We ran rev-vdW-DF2 on the reaction RhO(EtCp)* → RhO* + (EtCp)* on Rh(111) (remark: this method missed its lab check; DFT didn't follow the whole path) and found that its barrier height from the adsorbed reactant to the transition state is 0.85 eV. We ran r²SCAN+rVV10//rev-vdW-DF2 on the elementary step HN(CH3)2* → N(CH3)2* + H* at the Al/Ni-terminated (110) surface of NiAl (remark: the same calculation in rev-vdW-DF2 missed its lab check) and found that its barrier height from the adsorbed reactant to the transition state is 1.11 eV and its Ea,app (from the gas-phase reactant) is -0.11 eV. We ran rev-vdW-DF2 on the reaction CNH2* → NH2* + C* on Ru(10-15) (remark: this method missed its lab check) and found that its barrier height from the adsorbed reactant to the transition state is 1.01 eV. We ran RPBE//rev-vdW-DF2 on the decomposition of adsorbed SiOC(CH3)(CHC(CH3)(O)) to adsorbed acetylacetonate and adsorbed atomic silicon on the (111) surface of iridium (acac: acetylacetonate) and found that its barrier height from the adsorbed reactant to the transition state is 0.58 eV. We ran RPBE//rev-vdW-DF2 on H–I bond cleavage in adsorbed HI on W(110), leaving H* and I* (remark: the saddle is mainly another motion than the bond's breaking) and found that its barrier height from the adsorbed reactant to the transition state is 0.05 eV and its Ea,app (from the gas-phase reactant) is -0.21 eV. When the reaction Ti(NH2)F* → Ti(HF)(NH)* on N/Ti-terminated TiN(100) is calculated with RPBE//rev-vdW-DF2 (remark: probably too high; only an estimate, as no saddle converged; a reactant or product has no intact minimum), the barrier height from the adsorbed reactant to the transition state is 2.76 eV. We ran RPBE//rev-vdW-DF2 on the reaction CHNH2* → CHNH* + H* on Si-terminated tetragonal MoSi2(112) (remark: the surface itself rearranges) and found that its barrier height from the adsorbed reactant to the transition state is 1.18 eV. When CNH* dissociation to CN* + H* over Si-terminated TiSi(210) (lattice constants b < c < a) is calculated with RPBE//rev-vdW-DF2, the barrier height from the adsorbed reactant to the transition state is 0.93 eV.